normal spinel MgAl2O4, Ba replacing Al (BaAl) / HSE06 hybrid DFT / nearest-neighbor Ba-O distance (charge state +2) 2.28 Å / Ba displacement from the ideal lattice site, charge state +2 0.00 Å / nearest-neighbor Ba-O distance (charge state +1) 2.28 Å / Ba displacement from the ideal lattice site, charge state +1 0.02 Å / nearest-neighbor Ba-O distance (charge state 0) 2.26 Å / Ba displacement from the ideal lattice site, charge state 0 0.08 Å
ferroelectric SrBi2Ta2O9, Ba replacing Bi (BaBi) / r2SCAN meta-GGA (remark: this charge state isn't settled) / nearest-neighbor Ba-O distance (charge state +3) 2.63 Å / Ba displacement from the ideal lattice site, charge state +3 0.89 Å / nearest-neighbor Ba-O distance (charge state -1) 2.64 Å / Ba displacement from the ideal lattice site, charge state -1 0.56 Å